DFT results

When gaseous Mo(CO)4(N2)⁻ (doublet, anion of: tetracarbonyl(dinitrogen)molybdenum) is calculated with ωB97X-D3(BJ), the smallest molybdenum–carbon internuclear separation (central atom to ligand) is 1.927 Å, the maximum Mo–C distance (central atom to ligand) is 2.028 Å, the centre-to-ligand Mo–N distance is 2.118 Å, the narrowest C–Mo–C angle is 88 degrees, the max. bond angle C-Mo-C is 170 degrees and the minimum bond angle θ(C–Mo–N) is 91 degrees.
We ran PBE0-D3(BJ) on gaseous Mo(CO)5(py) (py: pyridine) and found that its shortest Mo-C bond length (center to ligand) is 1.973 Å, its d$_{max}$(Mo-C), center to ligand is 2.040 Å, its central-atom-to-ligand Mo-N distance is 2.294 Å, its q(Mo) of the central atom, IAO is 0.25 e and its atoms-in-molecules (AIM) charge of the central Mo atom is 1.35 e.